| Crystal | Symmetry | System | Functional | N(E) within ~0.4 eV of EF [states/eV per atom] |
|---|---|---|---|---|
| cubic YIn₇ | Fm3̄m | Ga_In defect (next to 12 In), 1 out of 28 | GGA-PBEsol | 0.470 |